Computed values

Compound	Symmetry	measured	Functional	Bulk modulus [GPa]
alpha-germanium telluride	R3m, no. 160	bulk modulus 49.9 GPa	LDA, Reuss's bound, as under hydrostatic pressure	45
La₂ScAgO	P4/mmm, no. 123	-	r2SCAN meta-GGA	69